Simulation summary

RPBE//rev-vdW-DF2 gives RuCl4 adsorbed on Ru(0001) precovered with 11.8 H per nm² (1.02 nm² cell) (remark: the same calculation in rev-vdW-DF2 missed its lab check on clean surfaces; it may split as it lands) a change in adsorption energy from the clean surface (positive if weaker) of 2.27 eV.